DFT results

Vashishta (force field) run on 2H-SiC in No. 186, ε_[0001] = -1.5%, uniaxial finished: energy relative to the unstrained cell = 2.087 meV/atom, uniaxial stress, positive in tension = -4.305 GPa
r2SCAN-L run on HfV2Mn in No. 71 finished: density of states within about 0.4 eV of the Fermi level = 1.044 states/eV per atom
DFT (r2SCAN) run on Al4Sn in No. 87 finished: volume = 18.2 Å³ per atom
hybrid DFT (HSE06) run on Cd4Zn3S6Se in No. 160, (0001) biaxial strain, ε = +0.5% finished: computed band gap = 1.73 eV
HISS run on ZrHf3Al2C2 in No. 156 finished: density of states within about 0.2 eV of the Fermi level = 0.233 states/eV per atom
DFT (r2SCAN) run on Cu3NbS2Te2 in No. 35, lattice parameters set to Cu3VS2Te2 values finished: computed smallest direct gap = 1.644 eV
r2SCAN+SOC run on SrCaLa2Pt in No. 123 finished: energy of formation = -0.47 eV per atom
DFT (r2SCAN) run on Ba2LaTaO6 in No. 12, (001) biaxial strain, ε = -3% finished: computed smallest direct gap = 4.271 eV
HISS run on TiVGe in Pmm2 finished: density of states within about 0.2 eV of the Fermi level = 0.415 states/eV per atom
DFT (r2SCAN) run on Sr2AlAsO6 in No. 225 finished: static permittivity = 17.1
BEEF-vdW run on KLaSn2O6 in Imm2 finished: computed smallest direct gap = 1.557 eV
DFT-PBEsol run on Ta2Pd in P4/nmm finished: resistivity times mean free path, ρλ (in the basal plane) = 7.655 10⁻¹⁶ Ω m², resistivity times mean free path, ρλ (along c) = 15.15 10⁻¹⁶ Ω m², Poisson's ratio (Hill average) = 0.344, longitudinal speed of sound in a polycrystal = 4.514 km/s, transverse speed of sound in a polycrystal = 2.202 km/s, elastic Debye temperature = 288.8 K
DFT (r2SCAN) run on InAlNSb in P3m1 (remark: doubtful) finished: density of states within about 0.2 eV of the Fermi level = 0.151 states/eV per atom, mean Fermi velocity = 5.555 10⁵ m/s
DFT (r2SCAN) run on SrMo2Si2C in No. 123 finished: density of states within about 0.2 eV of the Fermi level = 0.418 states/eV per atom
SCAN run on Al2B3N5 in I-4m2 finished: computed smallest direct gap = 3.835 eV
MACE-MPA-0 (machine-learned potential) run on Sr4Ga6O12Te in No. 217, lattice parameters set to Sr4Al6O12Te values (remark: without LO-TO splitting) finished: top optical phonon = 795 cm⁻¹
hybrid DFT (HSE06) run on In3AlSb3As in No. 8 finished: computed smallest direct gap = 0.511 eV
TM run on ZrHfRu2 in P4/mmm finished: density of states within about 0.2 eV of the Fermi level = 0.230 states/eV per atom, mean Fermi velocity = 5.752 10⁵ m/s
LAK run on L12 Pt3Ge in No. 221 finished: density of states within about 0.2 eV of the Fermi level = 0.367 states/eV per atom, mean Fermi velocity = 3.165 10⁵ m/s
DFT-PBEsol run on cubic CaZrF6 finished: volume = 19.3 Å³ per atom
DFT (r2SCAN) run on ScSi2 in No. 63 (remark: without LO-TO splitting) finished: top optical phonon = 454 cm⁻¹
HSEsol run on PbSnS3 in No. 12, lattice parameters set to BaSnS3 values finished: computed smallest direct gap = 1.258 eV [observed: unstrained PbSnS3 (orthorhombic, Pnma): band gap = 1.05 eV]
GAM run on La4ZrPb3O4 in No. 107 finished: density of states within about 0.4 eV of the Fermi level = 0.610 states/eV per atom
HISS run on L12 HfIr3 (remark: without LO-TO splitting) finished: top optical phonon = 187 cm⁻¹
DFT (LDA) run on CaMgLi in I4mm finished: density of states within about 0.2 eV of the Fermi level = 0.660 states/eV per atom, mean Fermi velocity = 4.468 10⁵ m/s
PET-OMat-S (machine-learned potential) run on Cd2SnTe2Se2 in No. 3, at 6 GPa finished: lowest optical phonon at the zone centre (negative if imaginary) = 31.60 cm⁻¹
hybrid DFT (HSE06) run on LiAlSe2O8 in No. 12 finished: computed band gap = 5.19 eV
DFT-PBEsol run on Nb2W in No. 164 finished: computed band gap = 0.00 eV
DFT-PBEsol run on In5N2PAs2 in No. 160 finished: lowest optical phonon at the zone centre (negative if imaginary) = 30.87 cm⁻¹
DFT-PBEsol run on CuGa2AsS2 in No. 119, ε_[100] = +2%, uniaxial (remark: without LO-TO splitting) finished: top optical phonon = 338 cm⁻¹
DFT (r2SCAN) run on In2Al2PSb3 in R3m, -1% biaxial strain in the (0001) plane finished: density of states within about 0.2 eV of the Fermi level = 0.032 states/eV per atom, energy relative to the unstrained cell = 2.044 meV/atom, mean in-plane stress, positive in tension = -1.121 GPa
mTASK run on CaPbN2 in No. 122 finished: computed smallest direct gap = 1.536 eV